Calculated properties

Compound & Symmetry & System & Functional & Remark & Result \\
\hline
TlSbF$_6$ & R-3, rhombohedral & - & PET-MAD-S 1.6 (machine-learned potential) & without LO-TO splitting & highest optical phonon frequency at Γ 627 cm⁻¹ \\
Zr6CN5 & P4/mmm & - & DFT (r2SCAN) & - & 300 K lattice-scattering resistivity in the basal plane 15.12 μΩ-cm; e-ph resistivity at 300 K (I ∥ c) 26.68 μΩ-cm; e-ph coupling constant 0.651; electron mean free path (EMFP) at 300 K 6.092 nm \\
SiGe3S4Se4 & P1 & - & PET-OMAD-S+D3(BJ) (machine-learned potential) & - & Hill shear modulus 13.29 GPa; Young's modulus (Voigt–Reuss–Hill average) 33.10 GPa; maximum phonon frequency at Γ (simulation cell) 518.8 cm⁻¹; mixing energy relative to SiSSe and GeSSe in the P21/c structure 1.39 meV/atom; polycrystalline Poisson's ratio ν (Hill average) 0.245 \\
BaPt2As & I-42d & - & hybrid DFT (HSE06) & - & Hill shear modulus 18.82 GPa; Young's modulus (Voigt–Reuss–Hill average) 52.16 GPa; C$_{11}$ 110.5 GPa; C$_{12}$ 30.86 GPa; C$_{13}$ 62.02 GPa; C$_{33}$ 212.1 GPa \\
Ca$_4$I$_5$Cl$_3$ & Cm, monoclinic & - & HSE06+D3(BJ) & - & B$_0$ 17 GPa \\
Cd$_2$CaCs$_2$Se$_4$ & C2/m, monoclinic & - & DFT (PBEsol) & - & computed band gap E$_g$ 1.5 eV \\
CsNO$_3$ & R3m, rhombohedral & - & LC-ωPBE & - & computed band gap E$_g$ 11.0 eV \\
Cd$_2$Pt$_3$ & P-3m1, trigonal & - & DFT (PBEsol) & - & resistivity ρ at 300 K 8 μΩ-cm \\
Al$_3$CuNiRu & P4mm, tetragonal & - & MACE-MPA-0 (machine-learned potential) & - & mean atomic volume 13 Å^3/atom \\
AuCu$_2$Na$_3$C$_6$ & C2/m, monoclinic & - & B3LYP & - & Hill shear modulus 20.59 GPa; Young's modulus (Voigt–Reuss–Hill average) 52.81 GPa; maximum phonon frequency at Γ (simulation cell) 2044 cm⁻¹; polycrystalline Poisson's ratio ν (Hill average) 0.282; isotropic aggregate V$_P$ 4.433 km/s; transverse elastic wave velocity in the polycrystal 2.441 km/s \\
MgAgGaSe2S & P1 & - & GW (G₀W₀@r²SCAN) & - & computed band gap E$_g$ 1.8 eV \\
Ga$_2$Ca$_3$As$_4$ & C2/c, monoclinic & - & r²SCAN0 & - & computed lowest direct band-gap energy E$_{dir}$ 2.293 eV \\
SrWO4 & I41/a & on the lattice of BaWO4 & DD-PBE0 & - & computed lowest direct band-gap energy E$_{dir}$ 7.591 eV \\
Li$_2$K$_2$SSe & P4mm, tetragonal & - & PBEsol on HSE06 bands with spin–orbit coupling & - & electron mobility (directional average, 300 K) 67.82 cm²/Vs; 300 K electron mobility parallel to the basal plane 67.51 cm²/Vs; μ$_e$ along c at 300 K 68.44 cm²/Vs \\
HfZr3C4 & Cmmm & - & DFT (r2SCAN) & - & density 8.033 g cm⁻³; mean nearest-neighbor separation 2.341 Å; a-axis length 6.638 Å; lattice constant b 9.387 Å; cell parameter along the c axis 3.319 Å; mean distance d$_{avg}$ of the 6 nearest atoms from the Zr site 2.351 Å \\
HfRuRhAl & F-43m & - & PET-OMAD-S (machine-learned potential) & without LO-TO splitting & highest optical phonon frequency at Γ 286 cm⁻¹ \\